Simulation summary

compound & case & theory & remark & result \\
\hline
hydroxylated (0001) face of La$_2$O$_3$ in the hexagonal phase with an areal density of 10.0 OH per nm² & band of the umbrella of CH3 bonded to Si (3 modes per cell) at the reacting site after the step O-H* + SiMe3(NMe2) → O-SiMe3* + HNMe2, 1.2 nm² cell & GGA-PBEsol & not checked against measurements; one of several forms of this termination; the product may have lower forms; rough, from few k-points & integrated IR absorption intensity per cell, summed over both in-plane polarisations 100 km/mol \\
amorphous InGaZnO4 with 6.9 OH per nm² & band of the bend of OH bonded to Al and In (the higher in wavenumber of 2 such; one mode per cell) at the reacting site before the step O-AlCl2* + H2O → O-AlCl(OH)* + HCl (earlier: AlCl3 monomer binds at O-H and loses Cl as HCl), 1.2 nm² cell & rev-vdW-DF2 & not checked against measurements; one small patch, and a learned potential made the glass & IR intensity per cell with the field normal to the surface 6.1 km/mol \\
(2×1)-reconstructed Ge(100) surface with each dimer capped by one OH and one H and all OH on the same side of the row & band of the Hf-N stretch of N bonded to two C and Hf (mixed with the N-C stretch of CH2 bonded to C and N; the 2nd highest in wavenumber of 3 such; one mode per cell) at the reacting site after the step O-H* + Hf(NEtMe)4 → O-Hf(NEtMe)3* + HNEtMe, 1.3 nm² cell & r2SCAN+rVV10 & not checked against measurements; the product may have lower forms & IR intensity per cell with the field normal to the surface 0.0 km/mol \\
SiO$_2$(101) (α-cristobalite, 4.9 single silanols/nm²) & band of the rock of CH3 bonded to N (the 3rd highest in wavenumber of 3 such; 2 modes per cell) at the reacting site before the step O-Hf(C5H5)(NMe2)(OH)* + H2O → O-Hf(C5H5)(OH)2* + HNMe2 (earlier: HfCp(NMe2)3 binds at O-H and loses NMe2 as HNMe2, then H2O replaces the grafted group's NMe2 with OH, releasing HNMe2), 1.6 nm² cell & rev-vdW-DF2 & not checked against measurements & IR intensity per cell with the field normal to the surface 0.2 km/mol \\
bare Mo(110) & band of the twist of CH2 bonded to C and three Mo (mixed with the rock of CH3 bonded to C; antisymmetric deformation of CH3 bonded to C; one mode per cell) at the reacting site before the step Et* + H* → C2H6 (earlier: C2H6 dissociates at a bond to H), 1.1 nm² cell & rev-vdW-DF2 & not checked against measurements & IR intensity per cell with the field normal to the surface 0.4 km/mol \\
hydroxylated α-Al2O3(0001), with 15.3 bridging OH per nm² & band of the bend of OH bonded to two Al (mixed with the rock of CH3 bonded to Si; the lower in wavenumber of 2 such; 2 modes per cell) at the reacting site before the step O-H* + O-SiMe2(NMe2)* → (O)2SiMe2* + HNMe2 (earlier: SiMe2(NMe2)2 binds at O-H and loses NMe2 as HNMe2), 1.4 nm² cell & r2SCAN+rVV10 & not checked against measurements & IR intensity per cell with the field normal to the surface 16 km/mol \\
(10$\bar{1}$0) surface of β-Si$_3$N$_4$ bearing 4.5 NH$_2$ and 4.5 NH per square nanometer & band of the antisymmetric N-H stretch of hydrogen-bonded NH2 bonded to Si (4 modes per cell) at the reacting site before the step N-H* + Hf(NMe2)4 → N-Hf(NMe2)3* + HNMe2, 1.3 nm² cell & rev-vdW-DF2 & not checked against measurements & IR intensity per cell with the field normal to the surface 0.2 km/mol \\
clean W(110) surface & band of the antisymmetric Mo-Cl stretch of Cl bonded to Mo and W (one mode per cell) at the reacting site after the step MoCl5 → MoCl4* + Cl*, 1.1 nm² cell & rev-vdW-DF2 & not checked against measurements; the product may have lower forms & IR intensity per cell with the field normal to the surface 0.0 km/mol \\